At the r2SCAN+rVV10 level, SiH2(NHtBu)2 adsorbed on β-Si3N4(0001) with 6.0 NH2 and 6.0 NH per nm² (coverage 0.67 per nm², intact) shows a minimum H···N distance of the N–H···N hydrogen bonds donated by the adsorbate of 2.23 Å, a largest change in Si-H bond length on adsorption of 0.011 Å and a largest change in Si-N bond length on adsorption of -0.010 Å.
At the rev-vdW-DF2 level, the band of the symmetric C-H stretch of CH3 bonded to O (3 modes per cell) at the reacting site after the step O-H* + Hf(OMe)4 → O-Hf(OMe)3* + MeOH on α-cristobalite SiO2(101) with 4.9 single silanols per nm² (1.6 nm² cell) (remark: not checked against measurements; the product may have lower forms) shows an integrated IR absorption intensity per cell, polarised along the surface normal of 88 km/mol.
At the LAK on r2SCAN geometries level, the F-43m phase of GaAs with Te-for-As substitution at 6.25% of the As positions (doping level 1.4×10²¹ cm⁻³) (without spin-orbit coupling, periodic arrangement of neutral dopant atoms, undoped bulk r2SCAN cell dimensions) (remark: the same calculation in HSE06 missed its lab check; the sampled k-points may miss some valleys) shows an increase in the absorption threshold energy on adding the same number of electrons to the undoped host in jellium of 0.743 eV, an optical mass m$_{opt}$ with the donors replaced by host atoms and jellium at the same free-electron count of 0.248 m₀ and an unscreened plasma frequency of the undoped host with the same number of electrons in a jellium background of 2.76 eV.
According to ωB97M-V//ωB97X-D3(BJ), electron-impact cracking of Ru(CO)$_2$(NH$_3$) gas to Ru(CO)$_2$⁺ + NH$_3$ + 2e⁻ (remark: not checked against measurements; unsure, as CCSD(T) disagrees) has a thermochemical threshold at 0 K of 8.57 eV.
According to LC-ωPBE-D3(BJ)/SMD//B3LYP-D4, the combined attack of HF and H$_3$O⁺ in aqueous solution that cleaves the Si–N bond at a SiF-NH vertex of the Si$_4$(NH)$_6$ cage (silicon nitride cluster model, H on the other vertices) (3 extra explicit H2O, [preassociated etchant] = 1 M, associative mechanism) (remark: this method missed its lab check; the change with temperature is unreliable; ωB97M-V's Si-N barriers are far below those from measured etch rates) has a lg(k/s⁻¹) per bond from Eyring theory at 80 °C and c(preassociated etchant) = 1 mol/L of 10.8.
At the r2SCAN level, the recoil ejection of SiCl3 from the surface of H-terminated Si(100)-(2×1) (one H per dimer atom) after addition of 3.4 HCl per nm² (T = 0 K, supercell area 1.18 nm², outward normal recoil of the whole SiCl$_3$ species, with its Si atom 1.19 Å deeper than the topmost atom and 1 Si–Si bond to the surface) (remark: Bader's method divides the host's own bonds unreliably) shows a Bader effective charge of the struck silicon atom before momentum transfer of 1.88 e and a mean Bader charge ⟨q_Si⟩ of its bonding partners before the recoil of 0.82 e.
At the optB88-vdW//rev-vdW-DF2 level, the reaction SiH2CH3* → SiHCH3* + H* on Si-terminated C54-TiSi2(111) (remark: not checked against measurements) shows a reaction energy for separately adsorbed reactants and products of -0.11 eV.
At the a collision-limit estimate on CCSD(T)//PBE0-D3(BJ) level, the gas-phase reaction InMe2(OiPr) → InMe2 + OiPr (remark: not checked against measurements) shows a log10 of an upper bound on the high-pressure rate constant in s⁻¹ at 200 °C of -19.2, a log10 of an upper bound on the high-pressure rate constant in s⁻¹ at 300 °C of -12.5 and a log10 of an upper bound on the high-pressure rate constant in s⁻¹ at 400 °C of -7.7.
According to harmonic transition-state theory on optB88-vdW//rev-vdW-DF2, the reaction Ru(CH3C(O)CC(CH3)O)(acac)(CO)2* → Ru(acac)(CO)2* + CH3C(O)CC(CH3)O* on Al-terminated RuAl(100) (acac: acetylacetonate) (remark: the same calculation in rev-vdW-DF2 missed its lab check on barriers; a bond is so stretched that an adsorbate may be little more than its pieces; the barrier may be too low, as DFT didn't follow the whole path) has a decadic logarithm of the forward rate coefficient in s⁻¹ at 200 °C of 8.2, a decadic logarithm of the forward rate coefficient in s⁻¹ at 300 °C of 9.1 and a decadic logarithm of the forward rate coefficient in s⁻¹ at 400 °C of 9.7.
According to r2SCAN, an O atom (bonded to 2 In, 1 Ga and 1 Zn; to 3 In and 1 Zn without the defect; 1.82 Å from the defect) at an O vacancy (charge +2; the missing O was bonded to 3 In and 1 Ga; nearest metals Ga at 2.1 Å, In at 2.5 Å, In at 2.5 Å, In at 2.6 Å and Zn at 2.8 Å) in amorphous In-Ga-Zn oxide (In:Ga:Zn = 4:1:1) (remark: such values missed their lab check; a learned potential made the glass) has an oxygen-17 quadrupolar coupling C_Q of -2.00 MHz and an electric field gradient asymmetry parameter of 0.89.
According to binary-encounter-Bethe (BEB) theory on Hartree-Fock orbitals with an ωB97M-V threshold, gaseous COCl2 (name: carbonyl chloride) (remark: not checked against measurements) has a 12 eV total electron ionisation (EI) cross-section of 0.0195 Å², a 15 eV total electron ionisation (EI) cross-section of 0.590 Å², a 20 eV total electron ionisation (EI) cross-section of 2.26 Å², a 30 eV total electron ionisation (EI) cross-section of 5.03 Å², a 50 eV total electron ionisation (EI) cross-section of 7.57 Å² and a 70 eV total electron ionisation (EI) cross-section of 8.28 Å².
According to r2SCAN+rVV10, the reaction SiMe2(tBu)(NMe2) → SiMe2(tBu)* + NMe2* (with further changes of bonds; SiMe2(tBu)(NMe2) = (tert-butyl)(dimethylamino)dimethylsilane) on amorphous HfO2 with 6.7 OH per nm² (1.19 nm² cell) (remark: not checked against measurements; one patch of a glass that a learned potential made; other bonds change too) has an energy of the adsorbed products relative to the separated reactants of -2.36 eV.